Computed values

1. BaCaZr2O6 (No. 225): PBE electron effective mass m* 0.52 m0
2. lacunar spinel GaNb4Se8, neutral Ga self-interstitial (Ga_i), 26-atom cell, from the pure elements: LDA (remark: doubtful: it includes the strain energy of another functional's geometry) ΔEf 1.16 eV